Calculated properties

## CuAlN2 (I-42d)
r2SCAN+rVV10 results
mean atomic volume: 10.6 Å^3/atom

## barium nickel indium oxide BaNiInO₄ (P1̄)
r2SCAN+U results
crystal density: 6.55 g/cm³
signed distance to the hull of all other phases (positive above): 60 meV/atom

## KFe₂HSe₄O₁₂ (P2)
r2SCAN+U results
mean atomic volume: 14.0 Å^3/atom

## titanium manganese carbide Ti₅Mn₃C (P4/mmm)
r²SCAN results
remark: the magnetic order is undecided
site magnetic moment (max.): 2.91 μB
net magnetization: 0.15 T
magnitude of the spin polarization at the Fermi level: 50 %
magnetic energy difference ΔE = E_other − E_FM (lowest-energy other order): 3 meV per magnetic atom

## zirconium iron germanide ZrFe₂Ge₂ (I4/mmm), (116) facet
r²SCAN results
vacuum work function: 4.35 eV

## barium palladium oxide BaPdO₂ (R3̄)
r²SCAN results
E_f: -1.69 eV/atom

## sodium indium telluride NaInTe₂ (I4̄2d)
r2SCAN+rVV10 results
bulk modulus B_0: 20 GPa

## Fe2VO5 (C2/c)
r2SCAN+U results
theoretical minimum direct band gap: 1.33 eV